compound & space group & theory & magnetic moment [μB per atom] \\
\hline
CeAmSe$_{3}$ & Cmcm, orthorhombic & r2SCAN+rVV10 & 1.40 \\
FrFe(CO$_{3}$)$_{2}$ & R$\bar{3}$, rhombohedral & r2SCAN+U & 0.00 \\
MnGeF$_{4}$ & Pmn2$_{1}$, orthorhombic & r2SCAN+U & 0.00 \\
Fe$_{3}$Cr$_{2}$V(PO$_{4}$)$_{6}$ & P1, triclinic & r2SCAN+U & 0.08 \\
Zr6FeSi2 & P-62m & r2SCAN meta-GGA & 0.27 \\
Li$_{3}$Ti$_{3}$VO$_{8}$ & C2/m, monoclinic & r2SCAN+U & 0.00 \\
LaCu$_{3}$Pd$_{4}$O$_{12}$ & Im$\bar{3}$, cubic & r2SCAN+U & 0.16 \\
TiNi5Pt6 & Cmmm & r2SCAN meta-GGA & 0.42 \\
Eu2ScSbO6 & Fm-3m & r2SCAN meta-GGA & 1.40 \\
HgNp$_{2}$Br$_{6}$ & P$\bar{3}$1m, trigonal & r2SCAN+rVV10 & 0.00 \\
Fe$_{6}$RhSi & P4/mmm, tetragonal & r2SCAN meta-GGA & 2.12 \\
CsIn$_{2}$TiCl$_{6}$ & C2/m, monoclinic & r2SCAN+U+rVV10 & 0.00 \\